DFT results

- the reaction RhO(EtCp)* → RhO* + (EtCp)* on Rh(211): harmonic transition-state theory on r²SCAN+rVV10//rev-vdW-DF2 (remark: the same calculation in rev-vdW-DF2 missed its lab check on barriers; the slab's lower magnetic state isn't used) log₁₀(k_−1/s⁻¹), reverse step, per site with θ = 1 for each reacting adsorbate, T = 300 °C 9.1
- layered hexagonal (held flat) GaN with Mg on 8.33% of the cation sites and Zr on 8.33% of the cation sites, clamped to the wurtzite phase's (0001) plane at -2% biaxial strain, one quasi-random Ga40Mg4Zr4N48 cell: DFT-LDA (remark: not checked against measurements) a 3.143 Å, unit-cell parameter c 5.171 Å